Computed values

Q: What does r²SCAN molecular dynamics give for one impact of a neutral 8 eV He atom on adsorbate-free W(100) (incident along the normal, on a line that passes 1.19 Å from W at the top and 1.11 Å from W 1.5 Å below the top, slab at 0 K, depths below the host's highest atom, negative above it) (remark: one trajectory, not a mean)?
A: The distance between the projectile and the closest atom at time 24 fs is 1.68 angstrom, the distance between the projectile and the closest atom at time 33.9 fs is 1.72 angstrom, the distance between the projectile and the closest atom at time 46.2 fs is 2.22 angstrom, the distance between the projectile and the closest atom at time 56.7 fs is 3.09 angstrom and the distance between the projectile and the closest atom at time 63.5 fs is 3.94 angstrom.